According to r2SCAN, a neutral antimony-site vacancy (site 2 of 6) in indium gallium antimonide InGa₇Sb₈ in Pmm2 (32-atom cell, μi = μi(pure element)) has an energy of formation of 2.66 eV.
According to r²SCAN+SOC, the (100) surface of Ba-Sn-Bi compound Ba₂SnBi₂ in P4/mbm (thickness t = 16.8 Å) (remark: doubtful: it includes the strain energy of another functional's geometry) has a specific surface energy of 0.28 J/m2.
When SiC (R3m) is measured, the band gap is 2.73 eV (24R, 8 K, exciton energy gap). At the r²SCAN+rVV10 level, 24R-SiC in R3m shows a calculated maximum bandgap in the neighbourhood of the Fermi energy of 2.063 eV and a calculated energy of the lowest unoccupied state relative to the highest occupied state of 2.063 eV.
At the HSE06 level, substitutional arsenic on the selenium site (next to 1 Mn and 2 Pt) in a sheet of manganese platinum selenide MnPt₂Se₆ (1 in every 18 substituted) (remark: doubtful: the moment doesn't fit the electron count, so bands are partly filled on this k-mesh) shows a calculated maximum bandgap in the neighbourhood of the Fermi energy of 0.383 eV, a calculated energy of the lowest unoccupied state relative to the highest occupied state of 0.000 eV, a total magnetization of the cell of 8.5 μ_B and a maximum local spin moment of 3.772 μ_B.